Simulation summary

amino-functionalized (001) facet of monoclinic-phase HfO2, carrying 3.8 NH2 bridges and 3.8 OH bridges per nm², O atom (bonded to H and O; accepting an H bond from N, donating an H bond to O) of intact adsorbed H2O2, adsorbate coverage of 0.95 per nm² / r2SCAN ΔSCF on r2SCAN+rVV10 geometries (remark: not checked against measurements; the surface is metastable, as it has a lower form; less sure, as electrons probably drifted into a level that the hole pulls down) / O 1s core-level shift with respect to O bound to H and another O in gaseous H2O2 -3.24 eV / core-hole screening contribution to the O 1s binding-energy shift relative to O bonded to H and O in gaseous H2O2 -3.02 eV
non-crystalline In–Ga–Zn oxide with [In]:[Ga]:[Zn] = 1:3:2, O atom (neighbours Ga at 1.82 Å (which has 4 O), Zn at 1.91 Å (4 O), Zn at 1.94 Å (4 O); 2.64 Å from the defect) at interstitial H (charge -1; as H on metal; nearest metals Zn at 1.6 Å, Ga at 1.9 Å, Ga at 2.7 Å, Zn at 2.7 Å and Zn at 3.6 Å) / r2SCAN ΔSCF (remark: not checked against measurements; a learned potential made the glass; usually not the lowest form at this charge; without the cell's charged background, about 0.2 eV higher per unit of positive charge) / ΔEB(O 1s) with respect to the pristine-film O average -0.79 eV
amorphous In-Ga-Zn oxide (In:Ga:Zn = 2:1:2), O atom (neighbours Zn at 1.88 Å (which has 4 O), Zn at 1.93 Å (3 O), In at 2.03 Å (5 O); 2.92 Å from the defect) at an O vacancy holding one H (charge -1; as H on metal; the missing O was bonded to 2 In and 2 Zn; nearest metals In at 2.0 Å, Zn at 2.0 Å, In at 2.1 Å, Zn at 2.3 Å and Ga at 3.4 Å) / LAK ΔSCF on r2SCAN geometries (remark: not checked against measurements; a learned potential made the glass; it may ionize in a larger cell; metals trap two of the electrons, and in HSE06 such forms are almost never as stable as charge +1; without the cell's charged background, about 0.2 eV higher per unit of positive charge) / ΔEB(O 1s) with respect to the pristine-film O average -0.77 eV
(001)-oriented monoclinic HfO2 between (001)-oriented Ti3AlC electrodes, O atom (bonded to 1 Si at 1.63 Å, 1 Hf at 2.04 Å and 1 Ti at 2.07 Å; bonded to the added Si; 2.0 Å into the monoclinic HfO2(001) from the electrode's outer plane) at Si on Hf's site (2.9 Å into the monoclinic HfO2(001) from the electrode's outer plane) in a stack / PBEsol ΔSCF on r2SCAN geometries (remark: atoms' shifts narrowly missed their lab check; one small model of the interface; the stack's own moments are left out; the shift's zero is unsure by a few tenths of an eV) / O 1s core-level shift relative to the mean binding energy 3 to 5.5 Å from the metal in defect-free monoclinic HfO2(001) 0.30 eV / initial-state term of ΔEB(O 1s) relative to the mean EB at 3–5.5 Å from the metal in defect-free monoclinic HfO2(001) 0.18 eV / final-state term of ΔEB(O 1s) relative to the mean EB at 3–5.5 Å from the metal in defect-free monoclinic HfO2(001) 0.12 eV
C-type scandium sesquioxide, F-for-O substitution adjacent to a Zr-for-Sc substitution, charge 0, on the Sc site with 6 O at 2.08 to 2.16 Å, atom: O with 3 Sc at 2.13 to 2.17 Å, 1 Zr at 2.15 Å and 1 F at 2.76 Å, 2.2 Å from the defect / PBEsol ΔSCF on r2SCAN geometries (remark: such values missed their lab check) / O 1s core-level shift (CLS) referenced to the ideal bulk crystal 0.33 eV
clean rutile SnO2(110), O atom (in C2H3O2; bonded to C, and to Sn of the surface; one of 2 alike) of reacted acetic acid (split into C2H3O2 (on Sn) and H (on O)), adsorbate coverage of 0.78 per nm² / r2SCAN ΔSCF on r2SCAN+rVV10 geometries (remark: not checked against measurements; other products may be lower) / EB(O 1s) − EB(O 1s, O bonded to C in AcOH gas) 0.41 eV / ΔBE_initial(O 1s) vs. O bonded to C in AcOH(g) 2.36 eV / final-state contribution to the O 1s core-level shift relative to O bonded to C in gas-phase AcOH -1.95 eV
all-amorphous ZrO2-on-Al2O3 stack, O atom (bonded to 3 Al at 1.80 to 1.85 Å; 4.0 Å from the defect's centre; 2.8 Å into the amorphous Al2O3 from the interface) at an O vacancy (charge +2; 0.5 Å into the amorphous Al2O3 from the interface) in a stack / r2SCAN ΔSCF on HSE06 geometries (remark: atoms' shifts narrowly missed their lab check; one small model of the interface; includes a wider rearrangement of the stack; not converged with the cell's size) / O 1s BE shift vs. the same atom without the defect 0.62 eV
amorphous Ga-Zn oxide (Ga:Zn = 1:1), O atom (neighbours Ga at 1.83 Å (which has 4 O), Zn at 1.97 Å (4 O), Zn at 2.07 Å (4 O), Zn at 2.31 Å (4 O)), defect-free, quenched sample 3 / HSE06 ΔSCF on r2SCAN geometries (remark: not checked against measurements; a learned potential made the glass) / ΔEB(O 1s) with respect to the pristine-film O average -0.25 eV
pristine Cu2O (111) facet, O atom (bonded to C; accepting an H bond from O) of intact adsorbed hexafluoroacetylacetone (enol), adsorbate coverage of 0.81 per nm² / PBEsol ΔSCF on r2SCAN+rVV10 geometries (remark: not checked against measurements; another termination may be more stable; the surface is metastable, as it has a lower form; includes a rearrangement of the slab; at best metastable, as a reacted form is lower; less sure, as electrons probably drifted into a level that the hole pulls down) / shift in O 1s binding energy from O bonded to C in gaseous Hhfac -2.65 eV
SiO2-capped Si0.5Ge0.5(001) pseudomorphically strained to silicon, O atom (bonded to 2 Si at 1.60 to 1.70 Å with an angle of 132°; 3.4 Å from the defect's centre; 1.7 Å into the Si0.5Ge0.5 from the interface) at interstitial H (charge -1; 3.3 Å into the Si0.5Ge0.5 from the interface) in a stack / HSE06 ΔSCF (remark: atoms' shifts narrowly missed their lab check; one small model of the interface; the alloy is an ordered stand-in; includes this model's interface dipole) / O 1s binding energy shift relative to the average inside the defect-free amorphous SiO2 -2.73 eV
Al2O3-on-silicon system with (001) substrate orientation, O atom (bonded to 3 Al at 1.80 to 1.90 Å; 1.4 Å from the defect's centre; 4.7 Å into the amorphous Al2O3 from the interface) at an O vacancy (charge +2; 4.3 Å into the amorphous Al2O3 from the interface) in a stack / HSE06 ΔSCF (remark: atoms' shifts narrowly missed their lab check; one small model of the interface; includes a wider rearrangement of the stack; an unsure alignment) / O 1s binding energy shift relative to the average inside the defect-free amorphous Al2O3 0.47 eV
all-amorphous Al2O3-on-In3GaZn2O8 stack, O atom (bonded to 1 H at 1.00 Å, 1 Zn at 2.00 Å and 2 In at 2.12 to 2.49 Å; bonded to the added H; 6.6 Å into the amorphous In3GaZn2O8 from the other interface) at W on In's site with added H (charge +3; spin moment 1 μB; 7.0 Å into the amorphous In3GaZn2O8 from the interface) in a stack / r2SCAN ΔSCF on HSE06 geometries (remark: atoms' shifts narrowly missed their lab check; one small model of the interface; the mean of any spin-split line; includes a wider rearrangement of the stack) / O 1s BE shift vs. the same atom without the defect 2.60 eV
non-crystalline In–Ga–Zn oxide with [In]:[Ga]:[Zn] = 4:1:1, O atom (of a hydroxyl; neighbours Zn at 1.98 Å (which has 4 O), In at 2.17 Å (6 O); H at 0.968 Å; 0.97 Å from the defect) at interstitial H (charge -1; as a hydroxyl; nearest metals Zn at 2.4 Å, In at 2.7 Å, In at 3.1 Å, Ga at 3.1 Å and Ga at 3.2 Å) / r2SCAN ΔSCF (remark: a learned potential made the glass; it may ionize in a larger cell; metals trap two of the electrons, and in HSE06 such forms are almost never as stable as charge +1; includes a lasting rearrangement of the glass; without the cell's charged background, about 0.2 eV higher per unit of positive charge) / ΔEB(O 1s) with respect to the pristine-film O average 0.96 eV
4H-carborundum, Mg-for-Si substitution adjacent to an O-for-C substitution, 4H polytype, charge 0, on the Si site with 4 C at 1.88 to 1.89 Å and the C site with 4 Si at 1.88 to 1.90 Å, atom: O with 3 Si at 1.91 to 1.92 Å and 1 Mg at 2.12 Å, part of the defect / PBEsol ΔSCF on r2SCAN geometries (remark: such values missed their lab check) / O 1s BE shift referenced to the oxygen-on-carbon defect with charge +2 -0.79 eV
a-In-Ga-O (cation ratio In:Ga = 2:1), O atom (of a hydroxyl; neighbours In at 2.15 Å (which has 6 O), In at 2.16 Å (6 O); H at 0.969 Å; 0.97 Å from the defect) at interstitial H (charge +1; as a hydroxyl; nearest metals In at 2.5 Å, In at 2.6 Å, In at 2.8 Å, Ga at 2.9 Å and In at 3.0 Å) / HSE06 ΔSCF on r2SCAN geometries (remark: a learned potential made the glass; includes a lasting rearrangement of the glass; without the cell's charged background, about 0.2 eV higher per unit of positive charge) / ΔEB(O 1s) with respect to the pristine-film O average 1.54 eV
α-aluminum(III) oxide, Hf-for-Al substitution adjacent to a Si-for-Al substitution, charge 0, atom: O with 1 Si at 1.72 Å and 3 Al at 1.89 to 2.13 Å, 1.7 Å from the defect / r2SCAN ΔSCF (remark: such values missed their lab check) / O 1s core-level shift (CLS) referenced to the ideal bulk crystal 0.59 eV / initial-state O 1s binding-energy shift with respect to the pristine crystal 0.87 eV / final-state contribution to the O 1s core-level shift relative to the perfect crystal -0.28 eV